{"compound": "barium platinum phosphide BaPtP2", "space_group": "P2/m, no. 10", "method": "MACE-MPA-0 (machine-learned potential)", "atomic volume [Å3/atom]": 24}
{"compound": "calcium tin telluride Ca2SnTe3", "space_group": "Immm, no. 71", "system": "uniaxially strained by -1% along [010]", "method": "DFT (LDA)", "calculated bandgap [eV]": 1.2}
{"compound": "Bi3ScS3Te3", "space_group": "Pm", "method": "r²SCAN+D3(BJ)-ATM", "atomic volume [Å3/atom]": 30}
{"compound": "sodium gallium silicide NaGaSi", "space_group": "P63/mmc, no. 194", "method": "rSCAN", "heat of formation [eV per atom]": -0.1}
{"compound": "Mg-Sc-Zn-Sn compound MgScZnSn", "space_group": "F-43m, no. 216", "method": "DFT-r2SCAN", "average DOS within approximately ±0.2 eV of the Fermi level [states/eV per atom]": 0.667, "average vF [10⁵ m/s]": 5.639, "ħω_p (directional average) [eV]": 5.839, "orientationally averaged ρλ figure of merit [10⁻¹⁶ Ω m²]": 10.00}
{"compound": "Sr-Li-Al compound SrLi2Al3", "space_group": "P6/mmm, no. 191", "method": "LAK", "atomic volume [Å3/atom]": 20}
{"compound": "Ca2CN2I2", "space_group": "C2/m, no. 12", "method": "DFT-PBEsol", "εs": 7}
{"compound": "SbInF6", "space_group": "R-3, no. 148", "method": "revTPSS", "calculated bandgap [eV]": 3.3}
{"compound": "Mg3GeN", "space_group": "Pm-3m", "method": "DFT-r2SCAN", "average DOS within approximately ±0.2 eV of the Fermi level [states/eV per atom]": 0.555}
{"compound": "Mg2Zn2Se3Te", "space_group": "Cm, no. 8", "method": "DFT-PBEsol", "remark": "doubtful", "εs": 9}
{"compound": "ordered ZnS0.6Se0.4", "space_group": "C2, no. 5", "method": "DFT-r2SCAN", "one-third of the trace of the high-frequency dielectric tensor": 5.819, "orientationally averaged refractive index in the long-wavelength limit": 2.412}
{"compound": "magnesium orthosilicate (Mg2SiO4)", "space_group": "Fd-3m, no. 227", "system": "biaxially strained by -2.4% in the (001) plane", "method": "PBE0-1/3", "calculated bandgap [eV]": 8.9, "experimental value": "unstrained Mg2SiO4 (forsterite, Pnma): band gap 8.7 eV (300 K, normal-incidence specular reflectance)"}
{"compound": "ordered Ga0.4Al0.6Sb", "space_group": "R3m, no. 160", "system": "at 4 GPa", "method": "DFT (LDA)", "atomic volume [Å3/atom]": 26}
{"compound": "magnesium arsenide MgAs4", "space_group": "P21/c, no. 14", "method": "BEEF-vdW", "heat of formation [eV per atom]": -0.2, "experimental value": "MgAs4 (P41212): formation enthalpy -126 kJ/mol (298 K)"}
{"compound": "Sc3Ga2N5", "space_group": "R-3m", "method": "DFT-r2SCAN", "lowest zone-center optical phonon frequency (negative if imaginary) [1/cm]": 91.88, "in-plane (⊥ c) lattice thermal conductivity at 300 K [W/m-K]": 10.31}
{"compound": "hafnium zirconium tin carbide Hf3ZrSn2C2", "space_group": "P3m1, no. 156", "method": "DFT-PBEsol", "heat of formation [eV per atom]": -0.9}